First-principles data

[HSE] CdBeS₂ (I4̄2d): calculated E_g^dir = 3.53 eV, bandgap calculated with spin–orbit coupling (SOC) = 3.51 eV
[r²SCAN] Fe₃InSn₂ (P6/mmm): mass per unit volume = 7.94 g/cm^3, cohesive energy E_c = 3.77 eV atom⁻¹, total DOS at the Fermi energy = 0.40 per eV per atom
[r²SCAN] ZrGe₂ (Cmcm), boron interstitial (Bᵢ): binding energy E_b of one inserted B atom = -2.41 eV, change in cell volume induced by one extra boron atom = 13.1 Å3, change in total magnetization of the cell upon insertion of one B atom = 0.00 μB
[r²SCAN] AuZn7Ge8As12P4 (P1): shear modulus = 37 GPa, Young's modulus = 96 GPa
[r²SCAN] Zr7NbO16 (P1): mean atomic volume = 11.3 Å^3/atom
[r²SCAN] Tc₃FeAl₄ (Pmma): shear modulus = 83 GPa, Young's modulus = 215 GPa
[rev-vdW-DF2] MgAl₂Se₄ (R3̄m): E_f = -0.98 eV atom⁻¹
[the study of doping limits (r2SCAN, against HSE06's band edges)] ZnSiAsP (I2₁2₁2₁): n-type doping limit below the conduction band minimum = 0.15 eV, p-type doping limit relative to the valence band maximum = -0.20 eV, doping limit (lesser of n-type and p-type) = -0.20 eV
[r²SCAN] Ti2Si (I4/mcm), (201) surface: specific surface energy = 2.49 J m-2
[r2SCAN+rVV10] AgZn3InS5 (P1), neutral Ag vacancy, Ag-rich: energy of formation = 1.25 eV
[r²SCAN] MoPt₃Si₄ (Pnma), boron interstitial (Bᵢ): binding energy E_b of one inserted B atom = -2.12 eV, change in cell volume induced by one extra boron atom = 5.2 Å3, change in total magnetization of the cell upon insertion of one B atom = 0.00 μB
[r²SCAN] SrBi₂ (P2₁/m): mass per unit volume = 8.06 g/cm^3, energy above the convex hull of competing phases = -6 meV/atom, cohesive energy E_c = 2.83 eV atom⁻¹, total DOS at the Fermi energy = 0.19 per eV per atom